DFT results

Q: What does r2SCAN give for NiGa2P3 (space group Cm, no. 8)?
A: The mean distance d_avg of the 4 nearest atoms from the Ga site is 2.352 angstrom.

Task: estimate the r2SCAN result for Cu2HgGa2S5 (space group Cm, no. 8).
Answer: mean distance d_avg of the 4 nearest atoms from the Ga site 2.310 angstrom